Compound  Theory  Shortest bond between an Ta atom of the adsorbate and an Ta atom of the surface [Å]  Shortest Ta–Al bond length between adsorbate and surface [Å]  Shortest O–Al bond length between adsorbate and surface [Å]  Length of the longest Ta-O bond within the adsorbed species [Å]  Length of the longest C-O bond within the adsorbed species [Å]
Ta(CH3O)2 adsorbate on Al3Ta(110), Al-terminated  rev-vdW-DF2  2.70  2.79  1.98  2.03  1.44